Zr₂Pd₂Au (space group Cmcm, no. 63), (110) facet, outermost layer Pd, subsurface Zr
functional: r2SCAN meta-GGA
outer atoms move out from slab middle (Pd): -0.22 Å

Ca₂NiN₂ (space group I4/mmm, no. 139), (001) facet, outermost layer Ca, subsurface N
functional: r2SCAN meta-GGA
outer atoms move out from slab middle (Ca): 0.00 Å

CoTi₂O₂(PO₄)₂ (space group P2₁/c, no. 14), (101̄) facet, outermost layer O, subsurface O, O, a half-occupied layer of P, O, O and Ti
functional: r2SCAN+U
outer atoms move out from slab middle (O): 0.25 Å

Pb₂HgCrO₆ (space group P1̄, no. 2), (010) facet, outermost layer O, subsurface O and CrO
functional: r2SCAN+rVV10
outer atoms move out from slab middle (O): -0.16 Å

CaRu₂As₂ (space group I4/mmm, no. 139), (101) facet, outermost layer a half-occupied layer of Ca, subsurface Ru
functional: r2SCAN meta-GGA
outer atoms move out from slab middle (Ca): -0.30 Å

La₃Au₄Al₂ (space group C2/m, no. 12), (001) facet, outermost layer Au, subsurface Al
functional: r2SCAN meta-GGA
outer atoms move out from slab middle (Au): -0.45 Å

YPtGe (space group Pnma, no. 62), (100) facet, outermost layer a half-occupied layer of Y, subsurface Ge, Pt, Pt, Ge and 2 Y
functional: r2SCAN meta-GGA
outer atoms move out from slab middle (Y): -0.32 Å

GdRu₂Ge₂ (space group I4/mmm, no. 139), (103) facet, outermost layer Ru, subsurface Ge
functional: r2SCAN meta-GGA
outer atoms move out from slab middle (Ru): -0.15 Å

Ga4SnSb2Se (space group I-42m), (101) surface, ending in half a plane of Sn over Ga
functional: r2SCAN+rVV10
outer atoms move out from slab middle (Sn): 0.03 Å

RhGa₃ (space group Cmcm, no. 63), (111) facet, outermost layer Ga, subsurface Ga and Ga
functional: r2SCAN meta-GGA
outer atoms move out from slab middle (Ga): -0.07 Å

Nd₂Ta₂O₇Cl₂ (space group C2/m, no. 12), (010) facet, outermost layer Nd₂Ta₂O₇Cl₂, subsurface Nd₂Ta₂O₇Cl₂
functional: r2SCAN meta-GGA
outer atoms move out from slab middle (Nd): -0.13 Å
outer atoms move out from slab middle (Ta): -0.12 Å
outer atoms move out from slab middle (Cl): 0.33 Å

RbNiBr3 (space group P63/mmc), (21-30) surface, ending in half a plane of Br over Br (out of RbBr), Rb (out of RbBr), half a plane of Br, 2 Ni, 2 Br, RbBr, RbBr, 2 Br and 2 Ni
functional: r2SCAN+U+rVV10
outer atoms move out from slab middle (Br): -0.06 Å

Sr₃MgPtO₆ (space group R3̄c, no. 167), (011̄2) facet, outermost layer a half-occupied layer of SrMg, subsurface O
functional: r2SCAN meta-GGA
outer atoms move out from slab middle (Sr): -0.15 Å
outer atoms move out from slab middle (Mg): -0.18 Å

SnTa₂O₆ (space group C2/c, no. 15), (110) facet, outermost layer a half-occupied layer of O, subsurface Ta, 2 O, Sn, O, O and O
functional: r2SCAN meta-GGA
outer atoms move out from slab middle (O): 0.70 Å

VS₃ (space group P2₁/m, no. 11), (103̄) facet, outermost layer S (out of VS), subsurface S, S, V (out of VS) and VS
functional: r2SCAN+rVV10
outer atoms move out from slab middle (S): -0.03 Å

Ba6Si2O (space group P21/c), (10-1) surface, ending in Ba over Ba and Ba
functional: r2SCAN meta-GGA
outer atoms move out from slab middle (Ba): 0.01 Å

Sc₂Nb₃Si₄ (space group Pnma, no. 62), (010) facet, outermost layer Si, subsurface Sc
functional: r2SCAN meta-GGA
outer atoms move out from slab middle (Si): -0.06 Å

lithium hexafluorostannate (space group P4₂/mnm, no. 136), (101) facet, outermost layer F, subsurface Li
functional: r2SCAN meta-GGA
outer atoms move out from slab middle (F): -0.01 Å

K₆HgSe₄ (space group P6₃mc, no. 186), (112̄0) facet, outermost layer K, subsurface KSe
functional: r2SCAN+rVV10
outer atoms move out from slab middle (K): -0.07 Å

LaOs₂Si₂ (space group I4/mmm, no. 139), (101) facet, outermost layer Si, subsurface Os
functional: r2SCAN meta-GGA
outer atoms move out from slab middle (Si): 0.06 Å

GdAu (space group Cmcm, no. 63), (001) facet, outermost layer GdAu, subsurface GdAu
functional: r2SCAN meta-GGA
outer atoms move out from slab middle (Gd): -0.07 Å
outer atoms move out from slab middle (Au): -0.09 Å

Sr3Pt4Al4 (space group I-43m), (100) surface, ending in 2 Pt over 2 Al
functional: r2SCAN meta-GGA
outer atoms move out from slab middle (Pt): -0.21 Å

Ba3ZnON2 (space group P4/mmm), (100) surface, ending in half a plane of Ba2O over BaZnN2
functional: r2SCAN meta-GGA
remark: The ionisation energy lies outside the usual range, so it may be wrong
outer atoms move out from slab middle (Ba): -0.26 Å
outer atoms move out from slab middle (O): -0.62 Å

Ba3PtS2 (space group Immm), (103) surface, ending in Ba3PtS2 over Ba3PtS2
functional: r2SCAN+rVV10
outer atoms move out from slab middle (Ba): -0.06 Å
outer atoms move out from slab middle (S): -0.05 Å
outer atoms move out from slab middle (Pt): -0.05 Å

Sc₄SiTe₃ (space group P2/c, no. 13), (101̄) facet, outermost layer Sc, subsurface Sc₂SiTe₃
functional: r2SCAN meta-GGA
outer atoms move out from slab middle (Sc): -0.41 Å

Magnéli phase Ti₈O₁₅, (001) facet, outermost layer O, subsurface Ti₂O
functional: r2SCAN+U
outer atoms move out from slab middle (O): -0.19 Å

Ba₃Al₂Se₆ (space group C2/c, no. 15), (010) facet, outermost layer Ba, subsurface 2 Se
functional: r2SCAN+rVV10
outer atoms move out from slab middle (Ba): -0.48 Å

ZnRhF5 (space group C2/c), (001) surface, ending in half a plane of Rh over F
functional: r2SCAN meta-GGA
outer atoms move out from slab middle (Rh): -0.94 Å

LaTiNbIr₂ (space group I4̄m2, no. 119), (001) facet, outermost layer a half-occupied layer of La, subsurface Ir
functional: r2SCAN meta-GGA
outer atoms move out from slab middle (La): -0.22 Å

Ca₂Pd₆Ge (space group C2/m, no. 12), (100) facet, outermost layer CaPd₂, subsurface Pd
functional: r2SCAN meta-GGA
outer atoms move out from slab middle (Pd): -0.04 Å
outer atoms move out from slab middle (Ca): 0.03 Å

TiVP (space group Pnma, no. 62), (001) facet, outermost layer Ti, subsurface P
functional: r2SCAN meta-GGA
outer atoms move out from slab middle (Ti): -0.20 Å

pyrite-type palladium diantimonide, (110) facet, outermost layer a half-occupied layer of Sb, subsurface PdSb
functional: r2SCAN meta-GGA
outer atoms move out from slab middle (Sb): -0.85 Å